Q: What does PBEsol give for beta-magnesium silicide (+2% equibiaxial strain in (001))?
A: The minimum optical phonon frequency ω_min at the Γ point (imaginary modes negative) is 238.9 1/cm.

Q: What does Stillinger-Weber (force field) give for ordered CdS0.8Te0.2 (space group I-4m2, No. 119)?
A: The minimum optical phonon frequency ω_min at the Γ point (imaginary modes negative) is 56.99 1/cm.

Q: What does r2SCAN give for V3Cu (space group Cmmm, No. 65)?
A: The minimum optical phonon frequency ω_min at the Γ point (imaginary modes negative) is 97.08 1/cm.

Q: What does HSE06 give for SbTe5 (space group P2/m, No. 10) (+3% (001) biaxial strain, out-of-plane dimension fixed)?
A: The minimum optical phonon frequency ω_min at the Γ point (imaginary modes negative) is -75.25 1/cm.

Task: estimate the r2SCAN result for Ti3Pd5 (space group P4/mmm, No. 123).
Answer: minimum optical phonon frequency ω_min at the Γ point (imaginary modes negative) 63.68 1/cm

Q: What does HSE06 give for Sc4As3Se (space group Cmmm, No. 65)?
A: The minimum optical phonon frequency ω_min at the Γ point (imaginary modes negative) is 105.7 1/cm.

Q: What does r2SCAN give for SnGe8Si3 (space group Pmm2, No. 25)?
A: The minimum optical phonon frequency ω_min at the Γ point (imaginary modes negative) is 52.24 1/cm.

Q: What does PBEsol give for VAgSi2 (space group P4/mmm, No. 123)?
A: The minimum optical phonon frequency ω_min at the Γ point (imaginary modes negative) is -75.14 1/cm.

Q: What does PBEsol give for cupric oxide (space group P4_2/mmc, No. 131) (under uniaxial strain of -0.8% in the [100] direction)?
A: The minimum optical phonon frequency ω_min at the Γ point (imaginary modes negative) is 174.7 1/cm.

Task: estimate the PBEsol result for Cu2ZnSiSSe3 (space group Cm, No. 8).
Answer: minimum optical phonon frequency ω_min at the Γ point (imaginary modes negative) 64.39 1/cm

Task: estimate the r2SCAN result for zirconium silicate (space group I4_1/amd, No. 141).
Answer: minimum optical phonon frequency ω_min at the Γ point (imaginary modes negative) 137.9 1/cm, orientationally averaged electronic relative permittivity ε_r,∞ 3.877, static refractive index n(0) averaged over directions 1.969 and linear birefringence (e-ray index minus o-ray index) 0.052
Measurements on it find an electronic permittivity of 3.84 (zircon, at optical frequencies, approximate), a refractive index of 1.923 (zircon, at 589 nm, approximate) and a size of the birefringence of 0.055 (zircon, at 589 nm).

Task: estimate the MACE-MPA-0 (machine-learned potential) result for Co3PdC (space group Pm-3m, No. 221).
Answer: minimum optical phonon frequency ω_min at the Γ point (imaginary modes negative) 59.47 1/cm

Task: estimate the BEEF-vdW result for LiPd2Sn (space group Fm-3m, No. 225).
Answer: minimum optical phonon frequency ω_min at the Γ point (imaginary modes negative) 109.7 1/cm

Q: What does PET-OMat-S (machine-learned potential) give for Ni4Sn5Ge3 (space group P-43m) (+2.4% uniaxial strain along [001], other dimensions held)?
A: The minimum optical phonon frequency ω_min at the Γ point (imaginary modes negative) is 33.30 1/cm.

Task: estimate the PBEsol result for bismuth dioxide (space group C2/c, No. 15) (under uniaxial strain of -2.4% in the [100] direction).
Answer: minimum optical phonon frequency ω_min at the Γ point (imaginary modes negative) 54.85 1/cm

Task: estimate the CHGNet 0.3.0 (machine-learned potential) result for AlGe2Sb (space group I-42d, No. 122) (remark: doubtful: it relaxed to a cell whose proportions differ from the given one's by over 8%).
Answer: minimum optical phonon frequency ω_min at the Γ point (imaginary modes negative) -38.64 1/cm

Q: What does PBEsol give for SrNb2O6 (space group C2/m)?
A: The minimum optical phonon frequency ω_min at the Γ point (imaginary modes negative) is 107.6 1/cm, the orientationally averaged electronic relative permittivity ε_r,∞ is 4.170 and the static refractive index n(0) averaged over directions is 2.042.

Task: estimate the r2SCAN result for BiGaSeO6 (space group P312, No. 149) (in the unit cell of BiGaTeO6).
Answer: minimum optical phonon frequency ω_min at the Γ point (imaginary modes negative) 45.38 1/cm, orientationally averaged electronic relative permittivity ε_r,∞ 5.248, static refractive index n(0) averaged over directions 2.291 and linear birefringence (e-ray index minus o-ray index) 0.019

Task: estimate the PET-MAD-S 1.6 (machine-learned potential) result for CaHg4S3Te2 (space group R3m, No. 160).
Answer: minimum optical phonon frequency ω_min at the Γ point (imaginary modes negative) 11.67 1/cm

Q: What does PBEsol give for Hf4Ru (space group I4/m, No. 87)?
A: The minimum optical phonon frequency ω_min at the Γ point (imaginary modes negative) is 61.43 1/cm.

Q: What does MACE-MPA-0 (machine-learned potential) give for Li2CdSnBr6 (space group R3) (+0.75% biaxial strain in the (10-10) plane)?
A: The minimum optical phonon frequency ω_min at the Γ point (imaginary modes negative) is 41.10 1/cm.

Q: What does PET-MAD-S 1.6 (machine-learned potential) give for ordered MoGe0.2Si0.8 (space group P4/mmm, No. 123)?
A: The minimum optical phonon frequency ω_min at the Γ point (imaginary modes negative) is 78.88 1/cm.

Task: estimate the PBEsol result for Hf2VIrO8 (space group Cmm2, No. 35).
Answer: minimum optical phonon frequency ω_min at the Γ point (imaginary modes negative) 72.54 1/cm

Q: What does HSE06 give for C54 TiGe2 (space group Fddd) (-0.5% biaxial strain in the (001) plane)?
A: The minimum optical phonon frequency ω_min at the Γ point (imaginary modes negative) is 98.30 1/cm.

Q: What does PBEsol give for Ca2Zn2S3Se (space group Pm, No. 6)?
A: The minimum optical phonon frequency ω_min at the Γ point (imaginary modes negative) is 41.78 1/cm, the orientationally averaged electronic relative permittivity ε_r,∞ is 5.396 and the static refractive index n(0) averaged over directions is 2.323.

Task: estimate the GFN1-xTB (tight binding) result for MnP-type nickel monosilicide (remark: doubtful: it relaxed to a cell whose proportions differ from the given one's by over 8%).
Answer: minimum optical phonon frequency ω_min at the Γ point (imaginary modes negative) 72.95 1/cm

Task: estimate the CHGNet 0.3.0 (machine-learned potential) result for RbNiBiF6 (space group P3).
Answer: minimum optical phonon frequency ω_min at the Γ point (imaginary modes negative) 55.88 1/cm

Task: estimate the MACE-MPA-0 (machine-learned potential) result for CuSn (space group P6/mmm).
Answer: minimum optical phonon frequency ω_min at the Γ point (imaginary modes negative) 32.27 1/cm

Task: estimate the SevenNet-l3i5 (machine-learned potential) result for Hg2OTe (space group I-42d) (remark: doubtful: it relaxed to a cell whose proportions differ from the given one's by over 8%).
Answer: minimum optical phonon frequency ω_min at the Γ point (imaginary modes negative) 19.42 1/cm

Q: What does PBEsol give for BaAu3Ga2 (space group P6/mmm)?
A: The minimum optical phonon frequency ω_min at the Γ point (imaginary modes negative) is 35.46 1/cm, the basal-plane resistivity due to electron-phonon scattering at 300 K is 67.68 μΩ cm, the ρ_ph(300 K) along c is 24.84 μΩ cm, the λ is 1.137 and the electron mean free path λ (300 K) is 2.977 nm.

Task: estimate the PBEsol result for CdZn2HgSeTe3 (space group Cm, No. 8) (+1% equibiaxial strain in (001)).
Answer: minimum optical phonon frequency ω_min at the Γ point (imaginary modes negative) 25.71 1/cm

Q: What does PBEsol give for GaAl2Bi3 (space group Pmn2_1, No. 31) (remark: metallic, and in good metals electrons carry most of the heat; the lattice part leaves out scattering by electrons, so may be too high)?
A: The minimum optical phonon frequency ω_min at the Γ point (imaginary modes negative) is 29.71 1/cm, the average lattice thermal conductivity at 300 K is 11.97 W/m-K and the mean phonon thermal conductivity κ_ph at 300 K, excluding phonon-isotope scattering is 12.00 W/m-K.